SnGeSTe (Pmn2₁, #31) by rVV10 -> B0 25 GPa
HgZn₅Se₆ (P3m1, #156) by DFT-PBEsol -> B0 62 GPa